Calculated properties

At the HSE06-D3//r2SCAN+rVV10 level, H<sub>2</sub>S adsorbed on an α-cristobalite SiO<sub>2</sub>(101) slab carrying 4.9 Si-H per nm² (not dissociated, surface concentration 0.61E14 cm-2) (remark: not checked against measurements) shows an energy of adsorption, negative when adsorption is favorable of -0.26 eV. According to vdW-DF2, CH4 adsorbed on bare NiSi(010), in the setting Pnma, whose b is the shortest axis (coverage 0.89 per nm², intact) (remark: not checked against measurements; the thin slab distorts; the surface is metastable, as it has a lower form) has an energy of adsorption, negative when adsorption is favorable of -0.13 eV.